orthorhombic Pca2₁ ZrO2 ((111) film at 0% in-plane biaxial strain, single-domain switching, cross-plane oxygen motion through Pbcm) was studied in DFT (r2SCAN) (remark: not checked against measurements), where its switching barrier equals 145.4 meV per formula unit and its spontaneous polarization (half the charge switched along c) equals 67.8 μC/cm². Within transition-state theory on optB88-vdW//r2SCAN+rVV10, the reaction SiMe2Cl2 → SiC2H6* + Cl* + Cl* (in which further bonds part too; SiMe2Cl2 = dichlorodimethylsilane) on Ru(0001) (clean surface) (10 Pa gas pressure, 1.01 nm² cell) (remark: r2SCAN+rVV10 missed its lab check on sticking probabilities; with estimated vibrations) is found to have a log10 of the rate constant of the reaction from the adsorbed state in s⁻¹ (250 °C) of 7.3. Within one-shot HSE06 on r2SCAN+rVV10 orbitals and geometries, an m-HfO2 (100) slab in vacuum (P21/c, 6 cation layers) (1×2 lateral cell, bare surfaces) (remark: this method missed its lab check; the k-mesh can miss a band edge) is found to have an ionisation energy (from the bulk band edge, mean of both faces) of 8.67 eV. The reaction O-[C4H12NSi]* + HfCp2Me2 → O-Hf(C5H5)2Me* + [C4H12NSi]Me (HfCp2Me2 = bis(cyclopentadienyl)dimethylhafnium) at a full inhibitor layer of bis(dimethylamino)dimethylsilane (bound by SiMe2(NMe2)2 + H* → SiC4H12N* + C2H7N; 2.1 per nm²), less one molecule per cell, on a-SiO2 with a surface OH coverage of 4.1 per nm² (10 Pa gas pressure, 1.45 nm² cell) was studied in transition-state theory on ωB97M-V//r2SCAN+rVV10 (remark: not checked against measurements; a higher saddle may lie on the way; from a constrained structure, not a true saddle; one patch of a glass that a learned potential made; the reference layer relaxed to a lower form; the slab has a lower form; with estimated vibrations), where its log10 of the net rate per site in s⁻¹, ignoring competing reactions (150 °C) equals -27.2, its log10 of the net rate per site in s⁻¹, ignoring competing reactions (250 °C) equals -22.3 and its log10 of the net rate per site in s⁻¹, ignoring competing reactions (350 °C) equals -19.0. Within r2SCAN + T-matrix and Boltzmann transport, a C atom occupying an O lattice site (CO) in corundum (aluminum(III) oxide) (charge state -1, 1 unpaired electron, free-carrier scattering neglected, defect concentration 1 × 10²⁰ cm⁻³, T = 300 K, RTA) (remark: this method missed its lab check on dopants that give free carriers; the defect's scattering is probably a little low; leaves out scattering by the defect's spin or reorientation) is found to have a phonon frequency (below which 50% of the heat is carried) of 4.7 THz and a phonon mean free path (below which 50% of the heat is carried) of 57 nm. Within DFT (r2SCAN), a Zn atom (bonded to 4 O; 3.02 Å from the defect) at an O vacancy holding one H (charge -1; as H on metal; the missing O was bonded to 2 Ga and 1 Zn; nearest metals Ga at 1.4 Å, Ga at 1.4 Å, Zn at 1.9 Å, Ga at 3.8 Å and In at 3.8 Å) in low-density a-InGaZnO4 (ρ = 5.24 g/cm³) (remark: not checked against measurements; a learned potential made the glass; metals trap two of the electrons, and in HSE06 such forms are almost never as stable as charge +1; without the cell's charged background, about 0.2 eV higher per unit of positive charge; with the core hole its sign may differ) is found to have an initial-state Zn 1s binding-energy shift (relative to its element's mean in the defect-free film) of 0.03 eV and an initial-state Zn 1s binding-energy shift (relative to the same atom without the defect) of -0.09 eV. Within DFT (r2SCAN), a freestanding nanowire (growth direction [010], diameter 0.58 nm) of rhodium monosilicide (space group Pnma, No. 62) (6 atoms/cell, cell formula Rh3Si3) (remark: this method missed its lab check on elements' work functions) is found to have a work function of 4.27 eV. A Zn atom (bonded to 4 O at 1.95 to 2.06 Å) (the lower in coupling of 2 such) in amorphous gallium zinc oxide with an atomic Ga:Zn ratio of 1:5 (quenched sample no. 2, free of defects) was studied in LAK on r2SCAN geometries (remark: such values missed their lab check; a learned potential made the glass), where its quadrupole coupling C_Q of ⁶⁷Zn equals -20.3 MHz. The reaction SiH2Cl2(g) → SiHCl2* + H* (dissociative adsorption) at the two atoms of one dimer (bare Ge and bare Ge) on clean Ge(001)-2x1 with its in-plane lattice constant changed by +1.5% (lateral cell area of 2.64 nm²) was studied in RPBE//r2SCAN+rVV10 (remark: r2SCAN+rVV10 missed its lab check on barriers), where its activation barrier (from the adsorbed state) equals 0.29 eV, its transition-state energy (relative to the separated reactants) equals 0.68 eV, its reverse barrier equals 1.52 eV and its overall barrier (largest rise from any state to a later one) equals 0.68 eV. Within LC-ωPBE-D3(BJ)/SMD//B3LYP-D4, the aqueous cleavage of the Si-Ge bond of SiH-Ge at a corner of a ten-atom cage cut from silicon and capped with H, as on a (111) face, with Si elsewhere (a cluster model of SiGe) by OH⁻ (3 further explicit waters, etchant at 1 mol/L, direct path with no adduct) (remark: this method missed its lab check; the change with temperature is unreliable; ωB97M-V's barriers for Ge and SiGe are far above those from measured etch rates) is found to have a log10 of the Eyring rate per bond in s⁻¹ (80 °C, 1 mol/L of etchant) of 2.1. the gas-phase dissociative ionization e⁻ + AlMe3(py) → AlMe2(py) + CH3⁺ + 2 e⁻ (py: pyridine) was studied in ωB97M-V//ωB97X-D3(BJ) (remark: not checked against measurements), where its thermochemical threshold energy at 0 K equals 12.87 eV. Sr-doped monoclinic HfO2 (P21/c) with Sr on 6.25% of cation sites and charge-compensating vacancies on 3.12% of O sites (in-plane cell vectors of the polar phase's (001) plane scaled by -2% biaxial strain, own orientation of lowest energy, one special quasi-random Hf30Sr2O62 cell) was studied in r2SCAN+rVV10, where its mean Bader charge of Sr equals 1.59 e, its mean Bader charge of Hf equals 2.70 e and its mean Bader charge of O equals -1.36 e. Within r2SCAN-D4//ωB97X-D3(BJ), gaseous CoOF (name: fluorooxocobalt) (remark: not checked against measurements; the double hybrid and the other functionals disagree) is found to have a vertical ionization energy of 11.52 eV. La,Ce-codoped polar orthorhombic (Pca2_1) HfO2 with La on 12.5% and Ce on 6.25% of the cation sites and compensating vacancies on 3.12% of the O sites (zero stress, single Hf26La4Ce2O62 SQS, lowest-energy unconstrained switching path found, 32 f.u. reversed) was studied in r2SCAN+rVV10 (remark: not checked against measurements; the polar phase is strongly distorted), where its switching barrier equals 20.8 meV per formula unit. Interstitial Mn in zinc-blende GaAs (space group F-43m) (in the lowest form on its migration path) was studied in hybrid DFT (HSE06) (remark: the same calculation in r2SCAN missed its lab check), where its isotropic principal value of the elastic dipole (positive if it expands the crystal) (charge +2, Fermi level at the valence band top) equals 8.7 eV. Within B2GP-PLYP-D3(BJ)//ωB97X-D3(BJ), gaseous IrF5 (name: iridium pentafluoride) is found to have an electronic energy of the quintet relative to the triplet of 0.27 eV.